[DD-RSH-CAM] B-Nb2O5 (C2/c), interstitial Au (remark: this charge state isn't settled): nearest-neighbour Au–O distance, charge state +5 = 1.92 Å, nearest-neighbour Au–O distance, charge state +3 = 1.96 Å, nearest-neighbour Au–O distance, charge state +1 = 2.03 Å